First-principles data

crystal; space group; system; theory; remark; result
boron arsenide; #216; (111) coherent twin boundary, rotation twin, 3% tensile strain normal to the plane, including the work done against that constant stress, repeat distance 34 Å; r²SCAN; "not checked against measurements; a shift away from the gap comes only from the repetition"; "calculated bandgap narrowing -0.044 eV; VBM shift relative to the perfect crystal 0.019 eV; ΔEc relative to the perfect crystal (positive = higher in energy) 0.063 eV"
otherwise H-covered Si(001)-2×1; -; "band of the umbrella of SiH3 bonded to Si (mixed with the umbrella of SiH3 bonded to Ge; one mode per cell) at the reacting site after the step Si2H6(g) → SiH3* + SiH3* (at neighbouring atoms of two dimers in one row (bare Si and bare Ge)), 2.4 nm² cell"; r2SCAN+rVV10; the product may have lower forms; contribution of the assigned motion to the band 71 %
an O vacancy near the interface of HfO2 on Si(001); -; 5.2 Å into the amorphous HfO2 from interface 2, the lower (001) face of Si against HfO2, at a site bonded to 3 Hf; TASK; "one site in one model; one charge is only metastable; the glass itself may hold the carrier; the same calculation in HSE06 missed its lab check"; thermodynamic transition level ε(+1/0) relative to the Si valence band maximum 1.06 eV
beta-gallium(III) oxide; -; Ag_Ga center, Ga site in a shell of 6 O, mean radius 2.00 Å, charge states 0 and -1 with net moments of 2 μB and 1 μB respectively; DD-r2SCAN; "the host also self-traps holes; such values missed their lab check"; "vertical PL energy, valence band hole captured by the defect at q = -1 1.86 eV; vertical optical ionization energy, hole to the valence band, initial charge state 0 3.97 eV"